{"compound": "Pd_1/α-Al2O3(0001) (adatom on the bare support)", "method": "transition-state theory on PBEsol with r²SCAN+rVV10's prefactor", "remark": "the same calculation in r2SCAN+rVV10 missed its lab check on barriers", "hopping rate per path in the easiest direction at 25 °C [s⁻¹]": 3.5e+07, "hopping rate per path in the easiest direction at 100 °C [s⁻¹]": 3.4e+08, "hopping rate per path in the easiest direction at 250 °C [s⁻¹]": 4.5e+09, "hopping rate per path in the easiest direction at 400 °C [s⁻¹]": 1.9e+10}
{"compound": "a single C adatom on Re(0001)", "method": "transition-state theory on PBEsol with r²SCAN+rVV10's prefactor", "remark": "the same calculation in r2SCAN+rVV10 missed its lab check on barriers", "hopping rate per path in the easiest direction at 25 °C [s⁻¹]": 150000, "hopping rate per path in the easiest direction at 100 °C [s⁻¹]": 5.5e+06, "hopping rate per path in the easiest direction at 250 °C [s⁻¹]": 3.4e+08, "hopping rate per path in the easiest direction at 400 °C [s⁻¹]": 3.4e+09}